Calculated properties

crystal & space group & system & method & remark & ionization energy [eV] \\
\hline
Pr3NS3 & Pnma & (100) surface, ending in S over Pr, from the bulk band edges & HSE06 & 4f levels left out & 5.24 \\